At the PBEsol level, TaCo<sub>2</sub> (Fd-3m) shows a magnetic moment of 0.21 μ_B/atom. According to LDA, MnSbO3 (P4mm) has a magnetic moment of 0.00 μ_B/atom.